Calculations on tetragonal Sc4Mg5 (I4/mmm, no. 139) with r²SCAN yield a nearest neighbours (Mg–Mg) of 3.13 Å and a nearest neighbours (Sc–Mg) of 3.16 Å.
With r²SCAN, we obtain for tetragonal LaCuAsF (P4/nmm, no. 129) a nearest neighbours (Cu–As) of 2.49 Å and a nearest neighbours (La–F) of 2.58 Å.
Calculations on CH7ClCuN2O6 (Pnma) with r²SCAN+rVV10 yield a nearest neighbours (N–H) of 1.02 Å, a nearest neighbours (C–H) of 1.10 Å, a nearest neighbours (C–O) of 1.26 Å, a nearest neighbours (O–Cl) of 1.44 Å and a nearest neighbours (Cu–N) of 1.97 Å.
Calculations on monoclinic K4Ti2(PO4)F9 (P21/c, no. 14) with r²SCAN yield a nearest neighbours (P–O) of 1.50 Å, a nearest neighbours (Ti–F) of 1.85 Å and a nearest neighbours (K–F) of 2.57 Å.
Calculations on triclinic C14H15N3O5S2 (P1, no. 1) with r²SCAN+rVV10 yield a nearest neighbours (H–N) of 1.01 Å, a nearest neighbours (C–H) of 1.08 Å, a nearest neighbours (O–N) of 1.23 Å, a nearest neighbours (C–N) of 1.32 Å, a nearest neighbours (C–C) of 1.38 Å and a nearest neighbours (O–S) of 1.45 Å.
Calculations on triclinic C10H9N3O2S (P-1, no. 2) with r²SCAN+rVV10 yield a nearest neighbours (H–N) of 1.06 Å, a nearest neighbours (C–H) of 1.08 Å, a nearest neighbours (C–N) of 1.33 Å, a nearest neighbours (C–C) of 1.39 Å and a nearest neighbours (O–S) of 1.44 Å.
With r²SCAN, we obtain for monoclinic PdCrO4 (C2/c, no. 15) a nearest neighbours (Cr–O) of 1.65 Å and a nearest neighbours (Pd–O) of 1.96 Å.
Calculations on tetragonal LaNiZnN (P4/nmm, no. 129) with r²SCAN yield a nearest neighbours (Ni–N) of 1.80 Å, a nearest neighbours (La–N) of 2.39 Å and a nearest neighbours (Ni–Zn) of 2.41 Å.
Calculations on trigonal La3SeI7 (P3m1, no. 156) with r²SCAN+rVV10 yield a nearest neighbours (La–Se) of 2.89 Å and a nearest neighbours (La–I) of 3.18 Å.
Calculations on orthorhombic Mg3In3Sn2 (Pmmm, no. 47) with r²SCAN yield a nearest neighbours (In–In) of 3.15 Å, a nearest neighbours (Mg–In) of 3.15 Å and a nearest neighbours (Mg–Sn) of 3.16 Å.
Calculations on rhombohedral Rb2Hg3ZnF12 (R-3m, no. 166) with r²SCAN yield a nearest neighbours (Zn–F) of 1.97 Å, a nearest neighbours (Hg–F) of 2.16 Å and a nearest neighbours (Rb–F) of 2.99 Å.
Calculations on MnFeCo14 (Cmmm) with r²SCAN yield a nearest neighbours (Co–Co) of 2.41 Å, a nearest neighbours (Fe–Co) of 2.44 Å and a nearest neighbours (Mn–Co) of 2.44 Å.
Calculations on monoclinic Ag3PuF8 (C2/m, no. 12) with r²SCAN+U yield a nearest neighbours (Ag–F) of 2.19 Å and a nearest neighbours (Pu–F) of 2.22 Å.
Calculations on ScRhGe (Ima2) with r²SCAN yield a nearest neighbours (Rh–Ge) of 2.51 Å and a nearest neighbours (Sc–Ge) of 2.73 Å.
Calculations on monoclinic NiZr2S4 (C2/m, no. 12) with r²SCAN yield a nearest neighbours (Ni–S) of 2.38 Å and a nearest neighbours (Zr–S) of 2.55 Å.
With r²SCAN, we obtain for Sr2Ge2Si (C2/m) a nearest neighbours (Ge–Si) of 2.46 Å, a nearest neighbours (Ge–Ge) of 2.50 Å, a nearest neighbours (Sr–Ge) of 3.08 Å and a nearest neighbours (Sr–Si) of 3.12 Å.
Calculations on cubic TaAl7 (Fm-3m, no. 225) with r²SCAN yield a nearest neighbours (Al–Al) of 2.83 Å and a nearest neighbours (Ta–Al) of 2.83 Å.
With r²SCAN, we obtain for cubic Mo3PtN (Pm-3m, no. 221) a nearest neighbours (Mo–N) of 2.04 Å and a nearest neighbours (Mo–Pt) of 2.88 Å.
Calculations on Mg3Rh5 (Cmmm) with r²SCAN yield a nearest neighbours (Mg–Rh) of 2.63 Å and a nearest neighbours (Rh–Rh) of 2.65 Å.
With r²SCAN, we obtain for rhombohedral Yb6IrO12 (R-3, no. 148) a nearest neighbours (Ir–O) of 1.95 Å and a nearest neighbours (Yb–O) of 2.15 Å.
With r²SCAN+rVV10, we obtain for Cd3Tl2Sb3 (C2/m) a nearest neighbours (Sb–Sb) of 2.83 Å, a nearest neighbours (Cd–Sb) of 2.84 Å, a nearest neighbours (Cd–Tl) of 3.30 Å and a nearest neighbours (Tl–Sb) of 3.37 Å.
Calculations on Y7Co2S2 (Imm2) with r²SCAN yield a nearest neighbours (Y–Co) of 2.82 Å and a nearest neighbours (Y–S) of 2.88 Å.
Calculations on orthorhombic PbN2S2 (P212121, no. 19) with r²SCAN+rVV10 yield a nearest neighbours (N–S) of 1.54 Å and a nearest neighbours (Pb–N) of 2.41 Å.
With r²SCAN+rVV10, we obtain for monoclinic AgSeCl (C2/m, no. 12) a nearest neighbours (Se–Se) of 2.23 Å and a nearest neighbours (Ag–Cl) of 2.58 Å.
With r²SCAN, we obtain for tetragonal Ta5CrRu4 (P4/mmm, no. 123) a nearest neighbours (Ta–Cr) of 2.64 Å and a nearest neighbours (Ta–Ru) of 2.65 Å.
Calculations on triclinic C15H14InNOS (P-1, no. 2) with r²SCAN+rVV10 yield a nearest neighbours (H–C) of 1.08 Å, a nearest neighbours (N–C) of 1.31 Å, a nearest neighbours (C–O) of 1.32 Å, a nearest neighbours (C–C) of 1.38 Å, a nearest neighbours (C–S) of 1.72 Å and a nearest neighbours (In–C) of 2.15 Å.
Calculations on orthorhombic Yb2FeSbO7 (Imma, no. 74) with r²SCAN+U yield a nearest neighbours (Sb–O) of 1.96 Å, a nearest neighbours (Fe–O) of 2.00 Å and a nearest neighbours (Yb–O) of 2.17 Å.
With r²SCAN, we obtain for Zr3TaC4 (Cmmm) a nearest neighbours (Ta–C) of 2.27 Å and a nearest neighbours (Zr–C) of 2.32 Å.
With r²SCAN, we obtain for orthorhombic YRhIn4 (Cmcm, no. 63) a nearest neighbours (Rh–In) of 2.65 Å, a nearest neighbours (In–In) of 2.98 Å and a nearest neighbours (Y–In) of 3.22 Å.
With r²SCAN+rVV10, we obtain for monoclinic Li3LaY2Te6 (C2/m, no. 12) a nearest neighbours (Li–Te) of 2.97 Å, a nearest neighbours (Y–Te) of 3.08 Å and a nearest neighbours (La–Te) of 3.19 Å.
Calculations on tetragonal ordered Mg0.5Zn0.5Sn (P4/mmm, no. 123) with r²SCAN yield a nearest neighbours (Mg–Sn) of 3.11 Å and a nearest neighbours (Zn–Sn) of 3.11 Å.
Calculations on orthorhombic Ca3YIn2 (Pmc21, no. 26) with r²SCAN yield a nearest neighbours (Ca–In) of 3.13 Å and a nearest neighbours (Y–In) of 3.26 Å.